First-principles data

## pristine am-InGaZnO₄ surface, surface Zn atom (bonded to 3 O, and to C of the adsorbate; 1.5 Å below the adsorbate-free surface's top heavy atom) beside intact adsorbed MgCp2, 0.86 nm⁻² coverage
PBEsol ΔSCF on r2SCAN+rVV10 geometries results
remark: its lab check passed, but had no case like this; one small patch, and a learned potential made the glass; partly dissociated, with a bond stretched by over 18%; at best metastable, as a reacted form is lower
Zn 2p3/2 binding energy shift relative to the substrate peak: 0.23 eV